Computed values

With ωB97M-V/SMD//B3LYP-D4 with no outer waters, we obtain for the aqueous conversion of [Cu(C7H6N2)(OH)(H2O)4]⁺ (octahedral, doublet, ligand bound by 1 ring N, protonated at ring N) to [Cu(C7H6N2)(OH)(H2O)3]⁺ (square pyramidal, doublet, ligand bound by 1 ring N, protonated at ring N) (balanced by liquid water; ligand, in any protonation state: benzimidazole) (remark: not checked against measurements) a standard-state Gibbs free energy change (25 °C) of -3.0 kJ/mol.
Calculations on the aqueous conversion of [VO(H2O2)(O2)(H2O)3]⁺ (distorted pentagonal bipyramidal, singlet, ligand bound by 2 O and 1 OH, protonated at O and coordinated O) to [V(O2)2(H2O)3]⁺ (pentagonal bipyramidal, singlet, ligand bound by 4 O) (balanced by liquid water; ligand, in any protonation state: peroxide) with LC-ωPBE-D3(BJ)/SMD//B3LYP-D4 with no outer waters (remark: not checked against measurements) yield a standard-state Gibbs free energy change (25 °C) of 15.6 kJ/mol.
Calculations on the aqueous conversion of [Ru(C4H4O6)(H2O)3] (octahedral, singlet, ligand bound by 1 alcohol OH and 2 carboxyl O, protonated at alcohol O and coordinated alcohol O) to [Ru(C4H4O6)(H2O)5] (octahedral, singlet, ligand bound by 1 carboxyl O, protonated at alcohol O ×2) (balanced by liquid water; ligand, in any protonation state: L-tartrate) with ωB97M-V/SMD//B3LYP-D4 with no outer waters (remark: not checked against measurements) yield a standard-state Gibbs free energy change (25 °C) of 6.9 kJ/mol.
Calculations on the aqueous conversion of [Co(CH3S)(H2O)5]⁺ (octahedral, quartet, ligand bound by 1 thiol S) to [Co(CH3S)(H2O)4]⁺ (trigonal bipyramidal, quartet, ligand bound by 1 thiol S) (balanced by liquid water; ligand, in any protonation state: methanethiolate) with LC-ωPBE-D3(BJ)/SMD//B3LYP-D4 with no outer waters (remark: not checked against measurements) yield a standard-state Gibbs free energy change (25 °C) of -1.9 kJ/mol.
With ωB97M-V/SMD//B3LYP-D4 with no outer waters, we obtain for the aqueous conversion of [Zn(H3SiO4)(OH)(H2O)4] (octahedral, singlet, ligand bound by 1 O, protonated at O ×3) to [Zn(H3SiO4)(OH)(H2O)2] (tetrahedral, singlet, ligand bound by 1 O, protonated at O ×3) (balanced by liquid water; ligand, in any protonation state: silicate) (remark: not checked against measurements) a standard-state Gibbs free energy change (25 °C) of -10.1 kJ/mol.
Calculations on the aqueous conversion of [In(H3SiO4)(H2O)5]²⁺ (octahedral, singlet, ligand bound by 1 O, protonated at O ×3) to [In(H3SiO4)(H2O)6]²⁺ (pentagonal bipyramidal, singlet, ligand bound by 1 O, protonated at O ×3) (balanced by liquid water; ligand, in any protonation state: silicate) with ωB97M-V/SMD//B3LYP-D4 with 12 explicit outer waters and a learned potential's vibrations (remark: not checked against measurements; unsure by about 10 kJ/mol) yield a standard-state Gibbs free energy change (25 °C) of 26.0 kJ/mol.
Calculations on the aqueous conversion of [Si(C3H2O4)2(OH)(H2O)]⁻ (octahedral, singlet, ligand bound by 4 carboxyl O) to [Si(C3H2O4)2(OH)]⁻ (trigonal bipyramidal, singlet, ligand bound by 4 carboxyl O) (balanced by liquid water; ligand, in any protonation state: malonate) with ωB97M-V/SMD//B3LYP-D4 with no outer waters (remark: not checked against measurements) yield a standard-state Gibbs free energy change (25 °C) of -8.2 kJ/mol.
Calculations on the aqueous conversion of [Fe(C2H3O2)2(H2O)4]⁺ (octahedral, sextet, ligand bound by 2 carboxyl O) to [Fe(C2H3O2)2(H2O)3]⁺ (pentagonal bipyramidal, sextet, ligand bound by 4 carboxyl O) (balanced by liquid water; ligand, in any protonation state: acetate) with PBE0-D3(BJ)/SMD//B3LYP-D4 with no outer waters (remark: not checked against measurements) yield a standard-state Gibbs free energy change (25 °C) of 7.0 kJ/mol.